Calculations on Cs₅LiS₃ [Pm] with DFT (r2SCAN) yield a calculated VBM–CBM gap of 2.23 eV.
Calculations on (NH₄)₂S₄ [P2₁2₁2] with DD-RSH-CAM yield a calculated VBM–CBM gap of 4.80 eV.
Calculations on sanmartinite (zinc tungsten oxide) with DD-r²SCANH with spin-orbit coupling yield a calculated VBM–CBM gap of 5.04 eV.
With DFT (r2SCAN), we obtain for MnCoBe₂ [Fm-3m] a calculated VBM–CBM gap of 0.00 eV.
Calculations on RbLu₂F₇ [Cmmm] with DFT (r2SCAN) yield a calculated VBM–CBM gap of 6.72 eV.
With hybrid DFT (HSE06), we obtain for cesium strontium iodide [Cmcm] a calculated VBM–CBM gap of 4.73 eV.
Calculations on LiBaBi [P63/mmc] with hybrid DFT (HSE06) yield a calculated VBM–CBM gap of 1.13 eV.
Calculations on CsLiCaTe₂ [I-4m2] with HSEsol yield a calculated VBM–CBM gap of 3.13 eV.